With DFT-r2SCAN, we obtain for a neutral Nb vacancy in Zr2NbMoN4 (space group Pmm2) (32-atom cell, from the pure elements) a formation energy E_f of 0.92 eV.
Calculations on a neutral S-on-Se antisite (S_Se) (site 1 of 3) in Pb6SSe3Te2 (space group P3m1) (48-atom cell, from the pure elements) with DFT-r2SCAN yield a formation energy E_f of 0.05 eV.
With MACE-MPA-0 (machine-learned potential), we obtain for the neutral Pd vacancy (V_Pd) (site 2 of 3) in α-MgPd3 (space group I4/mmm) (32-atom cell, Pd-rich) a formation energy E_f of 1.27 eV.
With PET-MAD-S 1.6 (machine-learned potential), we obtain for the neutral Sn vacancy (V_Sn) (next to 6 Se) in Cd2Sn2SSe3 (space group R3m) (32-atom cell, from the pure elements) a formation energy E_f of 0.84 eV.
Calculations on a neutral Ni-on-Co antisite (Ni_Co) (site 1 of 2) in Co3NiSi8 (space group Cmmm) (24-atom cell, from the pure elements) with DFT (LDA) yield a formation energy E_f of 0.29 eV.
Calculations on the neutral Ge vacancy (V_Ge) (4-fold site) in SnSi4C3Ge2 (space group P3m1) (30-atom cell, from the pure elements) with RPBE+D3 (remark: doubtful: it includes the strain energy of another functional's geometry) yield a formation energy E_f of -0.35 eV.
Calculations on the neutral As vacancy (V_As) (site 2 of 4) in AgCu3As4S4 (space group Pm) (24-atom cell, from the pure elements) with DFT-PBE (remark: doubtful: it includes the strain energy of another functional's geometry) yield a formation energy E_f of 0.85 eV.
Calculations on the neutral Al vacancy (V_Al) in GaAlP2 (space group P3m1) (36-atom cell, from the pure elements) with DFT-PBE (remark: doubtful: it includes the strain energy of another functional's geometry) yield a formation energy E_f of 4.69 eV.
Calculations on a neutral C self-interstitial (C_i) in Ti7WC4 (space group R3m) (24-atom cell, from the pure elements) with optB88-vdW (remark: doubtful: it includes the strain energy of another functional's geometry) yield a formation energy E_f of -2.28 eV.
Calculations on a neutral O vacancy (2-fold site) in BiSbO4 (space group Cmmm) (24-atom cell, from the pure elements) with DFT-r2SCAN yield a formation energy E_f of 2.78 eV.
With PBE+D3, we obtain for a neutral Ga-on-Al antisite (Ga_Al) in Cu2AlGaSe4 (space group I-4) (40-atom cell, from the pure elements) (remark: doubtful: it includes the strain energy of another functional's geometry) a formation energy E_f of 0.57 eV.
With MACE-MPA-0 (machine-learned potential), we obtain for the neutral N vacancy (V_N) (next to 2 Hf and 4 Zr) in HfZr2N3 (space group P21/m) (24-atom cell, from the pure elements) a formation energy E_f of 3.07 eV.
Calculations on a neutral Nb-on-Se antisite (Nb_Se) in a sheet of NbSe2 (36-atom cell, Se-rich) with DFT-PBEsol yield a formation energy E_f of 5.47 eV.
With DFT-PBEsol, we obtain for a neutral As self-interstitial (As_i) in Ga6As5Sb (space group P1) (24-atom cell, from the pure elements) (remark: doubtful) a formation energy E_f of 2.42 eV.
With DFT (LDA), we obtain for a neutral Se-on-S antisite (Se_S) (site 4 of 6) in WMo3S6Se2 (space group P3m1) (36-atom cell, from the pure elements) (remark: doubtful: it includes the strain energy of another functional's geometry) a formation energy E_f of 0.88 eV.
With MACE-MPA-0 (machine-learned potential), we obtain for the neutral P vacancy (V_P) in GaAlPSb (space group P3m1) (36-atom cell, from the pure elements) a formation energy E_f of 2.18 eV.
With r2SCAN+D4, we obtain for a neutral Zn-on-In antisite in InGaZnO4 (space group Imma) (28-atom cell, from the pure elements) a formation energy E_f of 2.13 eV.
With DFT-r2SCAN, we obtain for the neutral As vacancy (V_As) in skutterudite CoAs3 (space group Im-3) (32-atom cell, Co-rich) (remark: doubtful: it includes the strain energy of another functional's geometry) a formation energy E_f of 2.79 eV.
Calculations on a neutral Zn-on-Cd antisite in CdZn3S2Se2 (space group Cmm2) (32-atom cell, from the pure elements) with MACE-MPA-0 (machine-learned potential) yield a formation energy E_f of -0.28 eV.
Calculations on neutral H in an interstitial position (H_i) in 2H-CuInO2 (space group P63/mmc) (32-atom cell, from the pure elements) with DFT-PBEsol yield a formation energy E_f of 0.53 eV.
Calculations on a neutral B vacancy in LuNi2B2C (space group I4/mmm) (30-atom cell, from the pure elements) with DFT (LDA) yield a formation energy E_f of 2.11 eV.
With DFT-PBE, we obtain for a neutral P self-interstitial (P_i) in In2GaP3 (space group P3m1) (24-atom cell, from the pure elements) (remark: doubtful: it includes the strain energy of another functional's geometry) a formation energy E_f of 2.92 eV.
Calculations on a neutral In self-interstitial (In_i) in In3GaAs2Sb2 (space group Pm) (32-atom cell, from the pure elements) with DFT-r2SCAN (remark: doubtful: it includes the strain energy of another functional's geometry) yield a formation energy E_f of 1.54 eV.
Calculations on the neutral Al vacancy (V_Al) (next to 4 As) in Al4PAs3 (space group Amm2) (64-atom cell, from the pure elements) with PET-OMat-S (machine-learned potential) yield a formation energy E_f of 3.83 eV.
Calculations on a neutral Be-on-P antisite (Be_P) (site 3 of 3) in Li3AgBe4P4 (space group I4mm) (24-atom cell, from the pure elements) with RPBE (remark: doubtful: it includes the strain energy of another functional's geometry) yield a formation energy E_f of 2.55 eV.
Calculations on the neutral Os vacancy (V_Os) in LaOs4As12 (space group Im-3) (34-atom cell, from the pure elements) with DFT-r2SCAN yield a formation energy E_f of 2.90 eV.
With DFT-PBE, we obtain for a neutral Zn-on-Ga antisite (Zn_Ga) in MgZnGa4O8 (space group F-43m) (28-atom cell, from the pure elements) a formation energy E_f of 2.85 eV.
With PBE+D3(BJ), we obtain for a neutral Se vacancy (site 4 of 6) in BiSbSe2 (space group P3m1) (36-atom cell, from the pure elements) a formation energy E_f of 1.86 eV.
Calculations on neutral H in an interstitial position (H_i) in TaNbGa6 (space group C2/m) (24-atom cell, from the pure elements) with DFT-r2SCAN (remark: doubtful: it includes the strain energy of another functional's geometry) yield a formation energy E_f of 1.17 eV.
With PET-MAD-S 1.6 (machine-learned potential), we obtain for the neutral W vacancy (V_W) in WMoTe4 (space group Pmma) (24-atom cell, from the pure elements) (remark: doubtful: it includes the strain energy of another functional's geometry) a formation energy E_f of 1.96 eV.
Calculations on the neutral I vacancy (V_I) (site 2 of 2) in TlGeI3 (space group Cmcm) (30-atom cell, from the pure elements) with MACE-MPA-0 (machine-learned potential) yield a formation energy E_f of 1.46 eV.
With PET-OMAD-S (machine-learned potential), we obtain for a neutral Ge self-interstitial (Ge_i) in MgGeNSb (space group P3m1) (36-atom cell, from the pure elements) a formation energy E_f of 1.23 eV.